Simulation summary

With transition-state theory on optB88-vdW//r2SCAN+rVV10, we obtain for the reaction H2 → H* + H* on bare WC(0001), ending in W (0.88 nm² cell, gas at 10 Pa) (remark: r2SCAN+rVV10 missed its lab check on barriers) an Arrhenius parameter Ea for the rate constant from the adsorbed state at 250 °C of 0.13 eV, a log10 k_fwd (k_fwd in s⁻¹, adsorbed reactant) at 250 °C of 11.3, a lg(k_rev/s⁻¹), T = 250 °C of -1.8 and a log10 of the probability of reaction per gas-surface collision at 250 °C of -0.3.
With r2SCAN-D4//ωB97X-D3(BJ), we obtain for the gas-phase dissociative ionization e⁻ + SnEt2Cl2 → SnEtCl2 + C2H5⁺ + 2 e⁻ (remark: not checked against measurements) a thermochemical threshold at 0 K of 10.64 eV.
With DD-PBE0 + transition-state theory with r2SCAN prefactors, we obtain for interstitial hydrogen in amorphous InGaZnO₄ quenched at 270 K/ps (N = 168 atoms, sample 2) (remark: a learned potential made the glass; the activation energy is too high, to judge by measurements) an activation energy of the defect diffusion coefficient, charge +1, 100–400 °C of 1.52 eV and a log10 of the frequency factor D0 for diffusion in cm²/s, charge +1, 100–400 °C of -1.1.
With DD-PBE0 on HSE06 geometries, we obtain for Mn in an interstitial position in diamond cubic silicon (charge 0, spin 3/2, about C3v symmetry, nucleus: Si with 4 Si at 2.32 to 2.35 Å, 4.8 Å from the atom with the most spin) (remark: the isotropic part lacks core polarization) an A_iso(²⁹Si) of -8.10 MHz and an anisotropic ²⁹Si hyperfine constant b (A∥ = a + 2b) of -1.18 MHz.
With PBE0-D3(BJ)//ωB97X-D3(BJ), we obtain for gaseous WOI (name: iodooxotungsten) (remark: not checked against measurements; a ground state's spin is unsure; probably a little low, as the bonds to iodine come out too short) a VDE (anion) of 1.77 eV.
With CCSD(T)//PBE0-D3(BJ), we obtain for the gas-phase reaction Ga(iPr)3 → GaH(iPr)2 + propene (remark: not checked against measurements) a heat of reaction at 298 K (ΔH, negative if exothermic) of 95.3 kJ mol⁻¹.
Calculations on an O atom (bonded to 1 H at 0.97 Å and 3 Al at 1.98 to 2.10 Å; bonded to the added H; 1.7 Å into the amorphous Al2O3 from the interface) at an O vacancy with added 2 H (charge +4; 0.1 Å into the amorphous InGaZn4O7 from the interface) in a stack of amorphous Al₂O₃/amorphous InGaZn₄O₇ heterostructure with HSE (remark: one small model of the interface; includes a wider rearrangement of the stack; the passivant doesn't stay bonded at the defect) yield an O IAO charge (ground state) of -0.72 e.
Calculations on the etch step HBr(g) → Br (on 3 Pt) + H (on 1 Pt) (HBr breaking its H-Br bond) on bare Pt(111) surface (1.07 nm² surface cell) with rev-vdW-DF2//r2SCAN+rVV10 (remark: not checked against measurements; its electronic state is in doubt) yield an energy of reaction, separated reactants to product of -1.43 eV.
Calculations on RuCl(CO)₂ on the Ru/Si-terminated CsCl-type RuSi(110) surface with RPBE//rev-vdW-DF2 (remark: the same calculation in rev-vdW-DF2 missed its lab check) yield a formation energy relative to Ru(s), CH₄(g), H₂O(g), HCl(g) and H₂(g) of 3.03 eV.
Calculations on an O atom (bonded to 2 In and 1 Ga; 2.85 Å from the defect) at interstitial H (charge +1; as a hydroxyl; nearest metals In at 2.5 Å, Zn at 2.6 Å, In at 2.8 Å, In at 2.8 Å and Zn at 2.8 Å) in non-crystalline In–Ga–Zn oxide with [In]:[Ga]:[Zn] = 3:1:1 with LAK on r2SCAN geometries (remark: such values missed their lab check; a learned potential made the glass; includes a lasting rearrangement of the glass) yield a ¹⁷O quadrupolar coupling constant C_Q of 2.54 MHz.
Calculations on the gas-phase dissociative ionization e⁻ + BH3(py) → BH3 + pyridine⁺ + 2 e⁻ (py: pyridine) with PBE0-D3(BJ)//ωB97X-D3(BJ) (remark: not checked against measurements) yield a thermochemical threshold at 0 K of 10.44 eV.
With HSE06 on r2SCAN+rVV10 geometries, we obtain for Al₀.₇₅Sc₀.₂₅N (wurtzite), La content 16.7% of cation sites ((0001) film, +3% epitaxial strain, one Al₂₈Sc₁₂La₈N₄₈ SQS supercell) (remark: this method missed its lab check) a calculated E_gap (counting any defect levels) of 3.08 eV.
Calculations on Pt(CH₃)₂(CO) on the silicon-terminated PtSi(011) surface, Miller index referred to axes b < a < c with RPBE//rev-vdW-DF2 (remark: the same calculation in rev-vdW-DF2 missed its lab check; some starts fell apart, so it may be short-lived) yield an E_form using solid Pt and CH₄, H₂O and H₂ gases as references of 3.50 eV.
Calculations on the 4H polytype of SiC (P6₃mc) with phosphorus substituted for 2.78% of its silicon atoms (1.3×10²¹ dopants per cm³) (periodically repeated neutral dopants, k site coordinated by 4 C, r2SCAN lattice constants of the pristine host, site symmetry 3m, no SOC) with TASK on r2SCAN geometries (remark: not checked against measurements; another form is close in energy, and other methods may prefer it) yield a Fermi energy measured from the bottom of the conduction band in the dopant-free host with as many added electrons and a uniform neutralizing background of 0.433 eV.
Calculations on the gas-phase reaction AlF3 + H2O → AlF2(OH) + HF with ωB97M-V//PBE0-D3(BJ) (remark: not checked against measurements; the saddle lies below the separated products; the barrier from the reactants' complex may be much higher) yield a single-step enthalpy barrier at 298 K from separated reactants of 12.4 kJ mol⁻¹, an apparent Gibbs free energy barrier of the single step at 298 K and 1 bar, relative to infinitely separated reactants of 49 kJ mol⁻¹, an apparent Gibbs free energy barrier of the single step at 500 K and 1 bar, relative to infinitely separated reactants of 76 kJ mol⁻¹ and an apparent Gibbs free energy barrier of the single step at 700 K and 1 bar, relative to infinitely separated reactants of 101 kJ mol⁻¹.
Calculations on cubic YPd₂Sn [Fm-3m, #225] (r2SCAN-relaxed structure) with r2SCAN+SOC + Boltzmann transport with a constant mean free path (remark: the same calculation in r2SCAN missed its lab check; the lattice has imaginary phonons at 295 K in one or more functionals) yield a weak-field ordinary Hall coefficient at 295 K of 3.60 ×10⁻¹⁰ m³/C.
Calculations on the gas-phase DEA reaction GeH₂FCl + e⁻ → GeH₂Cl⁻ + F with r2SCAN-D4//ωB97X-D3(BJ) (remark: not checked against measurements) yield a thermochemical threshold at 0 K of 3.06 eV.
Calculations on H interstitial in amorphous In-Ga-Zn-O (In:Ga:Zn = 4:1:1) (number of atoms: 174, sample index: 3, Fermi level: CBM, reference: ½H₂) with HISS (remark: a learned potential made the glass; not checked against measurements) yield a lowest defect formation energy over all sites, charge state +1 of -0.64 eV, a lowest formation energy over sites at charge -1, considering only hydride configurations at -1 of 0.26 eV and a formation energy of a hydroxyl with two nearby trapped electrons at the most stable site in charge state -1 of -0.28 eV.
Calculations on an isolated slab with 3 metal-atom layers built from bulk ferroelectric Pca21 Hf₀.₅Zr₀.₅O₂ in the (111) orientation (P ∥ c, alternating Hf/Zr planes, 1 × (OH⁻ on the P+ face, H⁺ on the P− face) adsorbed per 45 Å²) with r2SCAN on r2SCAN+rVV10 geometries (remark: not checked against measurements) yield a surface energy γ (mean of both faces, relative to the crystal and free H2O at 0 K) of 1.02 J/m², a relative energy ΔE taking the bulk m-phase (P21/c) and isolated H₂O at 0 K as zero of 534.1 meV per cation, an E_rel of the parent crystal (reference: bulk monoclinic P21/c) of 54.6 meV per cation and a ΔE per surface charge pair added by H₂O uptake, vs. the bare slab (negative if favorable) of -1.915 eV.
With ωB97M-V//ωB97X-D3(BJ), we obtain for formation of the Br⁺ fragment ion from gaseous LuBr₃⁺ by neutral loss of LuBr₂ (remark: not checked against measurements) an energy of dissociation at 0 K of 6.18 eV.
Calculations on gaseous PdCl2(PMe3) (name: dichloro(trimethylphosphine)palladium) with ωB97M-V//ωB97X-D3(BJ) yield a Pd 4d character of the added electron's orbital in the geometry-optimised anion of 44 %, a Cl 3p character of the added electron's orbital in the geometry-optimised anion of 24 %, a P 3p character of the added electron's orbital in the geometry-optimised anion of 15 %, a P 3s character of the added electron's orbital in the geometry-optimised anion of 8 %, a residual weight of the relaxed anion's extra-electron orbital after projecting out the occupied free-atom shells of 5 % and a root-mean-square radius of the excess electron's orbital at the optimized anion geometry of 2.1 Å.
With r2SCAN-D4/SMD//B3LYP-D4, we obtain for the aqueous cleavage of the B-O bond of B(OH)2-OPO(OH)2 (a cluster model of borophosphosilicate glass) by HF with H3O⁺ (with 3 extra water molecules treated explicitly, 1 mol L⁻¹ preassembled etchant, via an associative pathway) (remark: this method missed its lab check) a Gibbs free energy of the reactant complex relative to the separated reactants at 25 °C of -1.2 kJ mol⁻¹, a ΔG of TS1 for B-F bond formation at 25 °C with respect to the separate reactants of 28.5 kJ mol⁻¹, a Gibbs free energy change for forming the intermediate adduct from the separated reactants at 25 °C of -16.1 kJ mol⁻¹, a ΔG‡(TS2) with respect to the separated reactants for B–O bond scission at 25 °C of 6.0 kJ mol⁻¹ and a ΔG(separated reactants → product complex) at 25 °C of -13.9 kJ mol⁻¹.
With r2SCAN+rVV10//rev-vdW-DF2, we obtain for *CNH₂ → *CNH + *H on NiSi₂(111) (Si-terminated) (remark: not checked against measurements) an energy change of the surface reaction, each species adsorbed on its own of -0.29 eV.
Calculations on the etch step *ReO2 + *O → ReO3(g) (the Re is an adatom, and takes O from the terrace) on O-covered Re(0001) (8.6 O atoms per nm² on the terrace) (1.05 nm² surface cell) with r2SCAN+rVV10 yield a r(Re-O) at the TS, bond formed of 2.40 Å, a Re-O interatomic distance at the saddle point, shorter of two bonds the reaction breaks of 2.06 Å, a Re-O distance at the transition state, a bond that the reaction breaks, longer of two of 2.13 Å and a minimum possible magnitude of the TS imaginary frequency of 122 cm-1.